DFT results

| Formula | Space group | Method | Remark | Result | measured |
|---|---|---|---|---|---|
| FeIr | Pm-3m | DFT-r2SCAN | - | formation energy -0.20 eV atom⁻¹ | - |
| TaMn7Ni8As8 | Pm | DFT-r2SCAN | - | formation energy -0.40 eV atom⁻¹ | - |
| TiCrGe | Pnma | DFT-r2SCAN | - | frequency of the lowest Γ-point optical mode 105 cm^-1; highest zone-centre vibrational wavenumber excluding the longitudinal-optical (LO) shift 326 cm^-1 | - |
| MnCoGe$_{2}$ | P2$_{1}$/m | DFT-r2SCAN | - | volume 14.5 Å³ per atom | - |
| YFeN$_{2}$ | Pnma | DFT-r2SCAN | - | formation energy -1.05 eV atom⁻¹ | - |
| CaMgIn$_{2}$O$_{5}$ | Pbam | DFT-r2SCAN | - | formation energy -2.39 eV atom⁻¹ | - |
| Nb$_{4}$Ge$_{3}$ | P2/m | DFT-r2SCAN | - | density 8.41 g/cm³; ΔE vs. competing phases 22 meV per atom; crystal binding energy relative to isolated atoms 5.83 eV atom⁻¹; DOS at the Fermi level 0.42 per eV per atom | - |
| Cs4BaI6 | R-3c | DFT-HSE06 | - | theoretical band gap 4.83 eV | - |
| chalcopyrite zinc silicon arsenide | - | the RPA on formation and cohesion (on r²SCAN's orbitals) | from grey As | E$_{f}$ (RPA) -0.27 eV atom⁻¹ | formation enthalpy = -92.9 kJ/mol |
| Ti$_{3}$W$_{5}$Co$_{2}$ | P4/mmm | DFT-r2SCAN | - | formation energy -0.16 eV atom⁻¹ | - |
| BaHfSnTe5 | P-1 | DFT-r2SCAN | - | formation energy -0.95 eV atom⁻¹ | - |
| Nb$_{8}$Fe$_{7}$CoSb$_{8}$ | F-43m | DFT-r2SCAN | - | elastic shear modulus 87 GPa; Young's modulus E 224 GPa | - |
| Ag$_{2}$Ge$_{2}$RuS$_{5}$ | P2$_{1}$ | r²SCAN+rVV10 | the magnetic order is undecided | magnetic moment 0.02 μ_B/atom | - |
| pyrolusite (manganese dioxide) | - | r²SCAN+U | - | max. AM spin splitting 0.62 eV; average AM spin splitting 0.090 eV; altermagnetic (AM) stabilisation energy ΔE = min(E$_{non}$-AM) − min(E$_{AM}$) 0.1 meV per magnetic atom | - |
| NbCoP | Pnma | DFT-r2SCAN | - | volume 12.7 Å³ per atom | - |
| strontium hydride iodide | P4/nmm | DFT-r2SCAN | - | formation energy -1.37 eV atom⁻¹ | - |